DFT results

DFT (PBE) gives silicon-site magnesium (site 3 of 4) in ordered Si0.5Ge0.5 (P1) (substitution level 1/16) a cell length a of 4.022 Å, a b-axis lattice constant of 6.499 Å, a unit-cell edge length c of 7.418 Å, a ⟨d_NN⟩ (dopant site, 4-fold coordination) of 2.593 Å and a per-atom volume change ΔV/V_0 of 0.985 %.
DFT (PBE) gives hafnium-site tungsten in HfZr2CN2 (I4mm) (substitution level 1/5) a substitutional energy of 3.46 eV.
SevenNet-l3i5 (machine-learned potential) predicts that a neutral oxygen vacancy in delafossite AgInO2 (28-atom host supercell, chemical potentials taken from the elemental phases) has a formation enthalpy of 3.18 eV.
PBE+D3(BJ) gives a neutral Ge vacancy in GeS2 (P42/nmc) (24-atom cell, S-rich) a formation enthalpy of 1.71 eV.
DFT (r2SCAN) predicts that the (110) surface of zinc-blende GaP (F-43m) (21.1 Å film) has a surface energy per unit area of 0.92 J/m2. In the lab, it shows a surface energy of 1.5 J/m² (single crystal, (110) face, indentation bend fracture).
DFT (PBEsol) gives Al substituting for Zn (site 3 of 3) in CdZnTe2 (P3m1) (1 in 9) a calculated largest energy gap near the Fermi level of 0.379 eV and a calculated gap between the highest occupied and lowest unoccupied levels of 0.000 eV.
LAK predicts that HgZnSSe(11-20) (P3m1) (slab thickness = 8.1 Å) has a valence band maximum below the vacuum level of 6.16 eV.
DFT (PBEsol) predicts that Pt2Mo-type VNi2(001) (Immm) (slab thickness = 11.3 Å) has a work function Φ of 5.00 eV.